{"formula": "ordered In0.75Ga0.25", "sg": "No. 123", "xc": "r2SCAN meta-GGA", "mean atoms-in-molecules (AIM) charge on In [e]": 0.04, "mean atoms-in-molecules (AIM) charge on Ga [e]": -0.12}